Calculated properties

Crystal & System & Theory & Remark & Result \\
\hline
perovskite modification of LaScO$_{3}$ & relaxed to zero stress, Pnma symmetry, referred to the pseudocubic cell with a ≤ b ≤ c & GGA-PBEsol & not checked against measurements & average cation–anion–cation bond angle between linked octahedra 148.0 deg; maximum lattice angle deviation from 90° 1.3 deg \\
perovskite SrTiO3 with 6 Ca for Sr in 8 formula units & one quasi-random cell, stress-free, space group P42mc, pseudocubic axes a ≤ b ≤ c & GGA-PBEsol & not checked against measurements; the perovskite cell's tilts and polarity may come from its cation order & average cation–anion–cation bond angle between linked octahedra 156.8 deg \\
Sr$_{3}$Hf$_{2}$O$_{7}$ in the Ruddlesden-Popper structure & unstressed polar Cmc2₁ phase, ideal Ruddlesden-Popper axes with a ≤ b & DFT-LDA & not checked against measurements & average cation–anion–cation bond angle between linked octahedra 157.3 deg \\
perovskite modification of NdAlO$_{3}$ & relaxed to zero stress, Pnma symmetry, referred to the pseudocubic cell with a ≤ b ≤ c & GGA-PBEsol & not checked against measurements; functionals give different space groups & average cation–anion–cation bond angle between linked octahedra 162.8 deg; maximum lattice angle deviation from 90° 0.5 deg \\
Ca$_{3}$Zr$_{2}$O$_{7}$ in the Ruddlesden-Popper structure & unstressed polar Cmc2₁ phase, ideal Ruddlesden-Popper axes with a ≤ b & r2SCAN+rVV10 & not checked against measurements & average cation–anion–cation bond angle between linked octahedra 145.7 deg; maximum lattice angle deviation from 90° 1.7 deg \\
Sr$_{2}$TiO$_{4}$ in the Ruddlesden-Popper structure & unstressed I4/mmm phase, ideal Ruddlesden-Popper setting with a ≤ b & GGA-PBEsol & not checked against measurements & average cation–anion–cation bond angle between linked octahedra 180.0 deg \\
Ba$_{4}$Sn$_{3}$O$_{10}$ in the Ruddlesden-Popper structure & unstressed I4/mmm phase, ideal Ruddlesden-Popper setting with a ≤ b & GGA-PBEsol & not checked against measurements & average cation–anion–cation bond angle between linked octahedra 179.1 deg \\
perovskite NdInO3 & stress-free, space group Pnma, pseudocubic axes a ≤ b ≤ c & r2SCAN+rVV10 & not checked against measurements & average cation–anion–cation bond angle between linked octahedra 141.4 deg; maximum lattice angle deviation from 90° 3.0 deg \\
perovskite modification of NdScO$_{3}$ & relaxed to zero stress, Pnma symmetry, referred to the pseudocubic cell with a ≤ b ≤ c & DFT-LDA & not checked against measurements & average cation–anion–cation bond angle between linked octahedra 145.5 deg; maximum lattice angle deviation from 90° 2.3 deg \\
Ca$_{2}$TiO$_{4}$ in the Ruddlesden-Popper structure & stress-free, space group Pbca, the ideal Ruddlesden-Popper cell's axes a ≤ b & r2SCAN+rVV10 & not checked against measurements & average cation–anion–cation bond angle between linked octahedra 157.8 deg; maximum lattice angle deviation from 90° 0.3 deg \\
perovskite-type BaZrO$_{3}$ in which calcium replaces 4 of the barium atoms in 8 formula units & single SQS, zero stress, space group Pm, pseudocubic axes a ≤ b ≤ c & GGA-PBEsol & not checked against measurements; the perovskite cell's tilts and polarity may come from its cation order & average cation–anion–cation bond angle between linked octahedra 155.0 deg; maximum lattice angle deviation from 90° 0.1 deg \\
perovskite SrTiO3 with 3 Ca for Sr in 8 formula units & one quasi-random cell, stress-free, space group Pm, pseudocubic axes a ≤ b ≤ c & GGA-PBEsol & not checked against measurements; the perovskite cell's tilts and polarity may come from its cation order & average cation–anion–cation bond angle between linked octahedra 162.4 deg; maximum lattice angle deviation from 90° 0.1 deg \\
perovskite modification of BaSnO$_{3}$ & fully relaxed, I4/mcm, pseudocubic setting, a ≤ b ≤ c & DFT-LDA & not checked against measurements; its symmetry isn't settled & average cation–anion–cation bond angle between linked octahedra 176.6 deg \\
perovskite-type SrTiO$_{3}$ in which calcium replaces 4 of the strontium atoms in 8 formula units & one quasi-random cell, (001) film clamped to the lattice of SrVO3, space group Pm, pseudocubic axes a ≤ b & r2SCAN+rVV10 & not checked against measurements; the perovskite cell's tilts and polarity may come from its cation order; for one orientation of the dopants & average cation–anion–cation bond angle between linked octahedra 161.1 deg \\
perovskite modification of SmScO$_{3}$ & relaxed to zero stress, Pnma symmetry, referred to the pseudocubic cell with a ≤ b ≤ c & r2SCAN+rVV10 & not checked against measurements & average cation–anion–cation bond angle between linked octahedra 143.4 deg; maximum lattice angle deviation from 90° 2.6 deg \\
Ba$_{2}$ZrO$_{4}$ in the Ruddlesden-Popper structure & unstressed P42/ncm phase, ideal Ruddlesden-Popper setting with a ≤ b & GGA-PBEsol & not checked against measurements; functionals give different space groups & average cation–anion–cation bond angle between linked octahedra 177.5 deg \\
perovskite-type BaZrO$_{3}$ in which calcium replaces 6 of the barium atoms in 8 formula units & one quasirandom cell at its zero-stress lattice parameters, P42mc space group, pseudocubic axes ordered a ≤ b ≤ c & r2SCAN+rVV10 & not checked against measurements; the perovskite cell's tilts and polarity may come from its cation order & average cation–anion–cation bond angle between linked octahedra 150.2 deg \\